Computed values

[PBE+D3(BJ)] MoSTe (P-3m1), N substituting for S, under -0.8% of biaxial strain in the (0001) plane (on the ordered crystal's own axes), 1 in 8: substitution energy = 1.79 eV
[PBEsol] MoGeSi (I4mm), Mo-site W, 1/9 substitution: substitution energy = 0.55 eV
[r2SCAN] indium gallium nitride (InGaN2) (I-42d), Ga-site Pb, 1/8 substitution: substitution energy = 3.60 eV
[r2SCAN] titanium cobalt silicide (TiCoSi) (P31m), Si-site Bi (next to 3 Co and 6 Ti), 1/9 substitution: substitution energy = 3.13 eV
[PBE+D3] Sn2S3Se (Ima2), Se-site As, 1/4 substitution (remark: doubtful: it includes the strain energy of another functional's geometry): substitution energy = 1.54 eV
[PBE] LiF (Fm-3m), O substituting for F, 1 in 27: substitution energy = 4.61 eV
[PBEsol] palladium phosphide (Pd3P) (Pnma), P-site S, 1/8 substitution: substitution energy = 1.32 eV
[PBEsol] SnGeSi2O8 (Cmmm), Ge-site Bi, 1/4 substitution (remark: doubtful): substitution energy = 4.66 eV
[AM05] La-Al compound LaAl6 (P4/nbm), La-site Zr, 1/4 substitution (remark: doubtful: it includes the strain energy of another functional's geometry): substitution energy = 0.91 eV
[PBEsol] zinc-blende CuCl, Cl-site Br, 1/16 substitution: substitution energy = 0.20 eV
[MACE-MPA-0 (machine-learned potential)] calcium nitride (CaN2) (I4/mmm), N-site O, 1/16 substitution: substitution energy = -1.86 eV
[RPBE] indium gallium aluminum oxide (InGa2AlO6) (R3), In-site Pb, 1/4 substitution (remark: doubtful: it includes the strain energy of another functional's geometry): substitution energy = 2.50 eV
[r2SCAN] barium palladium mercury oxide (Ba2Pd7Hg3O14) (C2/m), Pd-site Sn (site 4 of 4), 1/7 substitution (remark: doubtful: it includes the strain energy of another functional's geometry): substitution energy = -0.94 eV
[PBEsol] nickel cobalt sulfide (NiCo2S4) (I41/amd), Ni-site Au, 1/4 substitution: substitution energy = 1.38 eV
[PET-MAD-S 1.6 (machine-learned potential)] scandium sulfide (ScS) (R-3m), S-site Se, doped at 1 in 16, biaxially strained by +3% in the (111) plane: substitution energy = 0.63 eV
[PBE+D3] Au-Cu-Sn-Bi compound AuCuSnBi (P3m1), Sn-site Sb, 1/9 substitution (remark: doubtful: it includes the strain energy of another functional's geometry): substitution energy = 0.14 eV
[PET-OMat-S (machine-learned potential)] indium gallium aluminum nitride (InGaAl2N4) (P-42m), Ga-site Zn, doped at 1 in 4, biaxially strained by +1% in the (001) plane: substitution energy = 1.71 eV
[PBEsol+D3(BJ)] magnesium zinc oxide (MgZnO2) (P-4m2), Mg-site Ag, 1/8 substitution: substitution energy = 6.50 eV
[PBE] LiCuAg6O4 (C2), N substituting for O, 1 in 8: substitution energy = 2.89 eV
[PET-MAD-S 1.6 (machine-learned potential)] ZnSiSb2 (R3m), Si-site Ge, 1/13 substitution: substitution energy = -0.23 eV
[PET-OMat-S (machine-learned potential)] Y-Ni compound YNi2 (Fd-3m), Ni-site Rh, 1/16 substitution: substitution energy = -0.57 eV
[vdW-DF2] ZnGaPS (R3m), S-site As, 1/7 substitution (remark: doubtful: it includes the strain energy of another functional's geometry): substitution energy = 2.59 eV
[PBEsol+D3(BJ)] PbSi2C3 (Imm2), Si-site Ga, 1/10 substitution (remark: doubtful: it includes the strain energy of another functional's geometry): substitution energy = 2.27 eV
[r2SCAN] bismuth telluride (BiTe) (P-3m1), Te-site Cl (site 3 of 3), 1/18 substitution (remark: doubtful: it includes the strain energy of another functional's geometry): substitution energy = -0.24 eV